GGA-PBEsol gives MnCr2Se4 (space group #2) a total magnetic moment per atom of 0.00 Bohr magnetons per atom.